First-principles data

Within optB88-vdW//r2SCAN+rVV10, the reaction O-H* + MoO2Cl2 → O-MoOCl2(OH)* on amorphous HfO2 with 6.7 OH/nm² (1.19 nm² cell) (remark: not checked against measurements; one patch of a glass that a learned potential made) is found to have a reaction energy from the separated reactants to the adsorbed products of -1.44 eV.
Within RPBE//rev-vdW-DF2, the surface reaction NiCl2_ads → NiCl_ads + Cl_ads on NiSi(111), Ni/Si termination (remark: this method puts whole depositions too far uphill) is found to have a reaction energy relative to isolated adsorbed species, without coadsorbate interactions of -0.87 eV.
The reaction C2H4(g) → C2H4* (addition to dangling bonds; one C atom bonds to each site) at two neighbouring rebonded atoms at a step's foot (bare Si and bare Si) on clean Si(001)-(2×1) with rebonded SB steps (4.73 nm² cell) was studied in HSE06-D3(BJ)//r2SCAN+rVV10 (remark: not checked against measurements; a structure isn't fully relaxed; the steps were kept buckled, though a level form with spins is lower in some methods), where its reaction energy from separated reactants to product equals -2.60 eV.
Within rev-vdW-DF2, opening of the adsorbed cyclo[CCCCHCH] ring into CCHCHCC* on Al-terminated RuAl(100) (remark: not checked against measurements) is found to have a reaction energy relative to isolated adsorbed species, without coadsorbate interactions of 0.52 eV.
the reaction CHCHCHC* + O* → CCHCHC* + OH* on Ru(10-11) was studied in optB88-vdW//rev-vdW-DF2 (remark: not checked against measurements), where its reaction energy relative to isolated adsorbed species, without coadsorbate interactions equals 0.18 eV.
SiI2N(C(CH3)(NCH3))(CH3)* → SiIN(C(CH3)(NCH3))(CH3)* + I* on the Si-terminated NiSi2(111) surface was studied in RPBE//rev-vdW-DF2 (remark: not checked against measurements), where its reaction energy relative to isolated adsorbed species, without coadsorbate interactions equals -0.69 eV.
Within RPBE//r2SCAN+rVV10, the reaction O-H* + O-Mg(C5H5)* → (O)2Mg* + CpH (later ligand exchange; following O-H* + MgCp2 → O-Mg(C5H5)* + CpH; the grafted Mg is bonded to one O and one OH of the surface) on amorphous SiO2 with 4.1 OH/nm² (1.45 nm² cell) (remark: not checked against measurements; one patch of a glass that a learned potential made) is found to have a reaction energy ΔEr to the isolated products of 0.68 eV, a reaction energy to separated products at the most favorable site found of 1.04 eV, an energy of reaction to the adsorbed products (desorption not included) of 0.22 eV and a product desorption energy of 0.46 eV.
Within rev-vdW-DF2 on r2SCAN+rVV10 geometries, the reaction P-O + HF → P-F + H-O of one molecule with one P-O bond in Si28B6P4O75 glass (a borophosphosilicate with Si, B and P in the atomic proportions 14:3:2) (at one 1.57 Å bond picked as typical, with the attacked P bonded to 4 O, and the leaving O to 1 P and 1 Si at an angle of 134° to the bond) (remark: the same calculation in r2SCAN+rVV10 missed its lab check on reaction energies; the glass is a bond-switching model) is found to have a reaction energy ΔE referenced to the isolated molecule and the bare glass, negative if favorable of -0.16 eV.